DFT results

[harmonic transition-state theory on optB88-vdW//rev-vdW-DF2] CH₂C(a) → CH₂(a) + C(a), Ti₅Si₃(0001), Si/Ti termination (remark: the same calculation in rev-vdW-DF2 missed its lab check on barriers; the program warned about an electronic state; an adsorbed atom has sunk below the surface): log10(k1/s⁻¹), forward step, T = 200 °C = 12.3, log10(k1/s⁻¹), forward step, T = 300 °C = 12.5, log10(k1/s⁻¹), forward step, T = 400 °C = 12.7, log10 of the reverse rate coefficient in s⁻¹ per surface site at 300 °C, for unit coverages of the reacting species = -11.0